DFT results

r2SCAN+rVV10 gives the band of the antisymmetric Si-O stretch of O bonded to Mg and two Si (mixed with the bend of OH bonded to Si; 2 modes per cell) at the reacting site before the step Mg-O-H* + Hf(NMe2)4 → Mg-O-Hf(NMe2)3* + HNMe2 (earlier: MgCp2 binds at O-H and loses Cp as CpH, then H2O replaces the grafted group's Cp with OH, releasing CpH) on α-cristobalite SiO2(101) with 4.9 single silanols per nm² (1.6 nm² cell) (remark: other bonds also changed, which the equation doesn't show) an average interatomic distance in the bonds that stretch of 1.658 Å, a Cartesian IFC between the bonded atoms in the bond direction of 19.6 eV/Å² and a fraction of the band's vibrational character from the assigned motion of 37 %.